{"formula": "Mg-Ag compound Mg3Ag13", "sg": "P4mm, No. 99", "case": "-3% (001) biaxial strain", "xc": "DFT-PBEsol", "remark": "doubtful", "mean density of states in a window of roughly ±0.4 eV centred on E_F [states/eV per atom]": 0.250, "strain-induced change in total energy [meV/atom]": 11.37}
{"formula": "titanium vanadium tungsten nitride TiVW2N2", "sg": "C2221, No. 20", "case": "biaxially strained by -3% in the (001) plane, cell otherwise fixed", "xc": "DFT (LDA)", "mean density of states in a window of roughly ±0.4 eV centred on E_F [states/eV per atom]": 0.386, "strain-induced change in total energy [meV/atom]": 49.35, "average in-plane normal stress (+ tensile, − compressive) [GPa]": -25.52}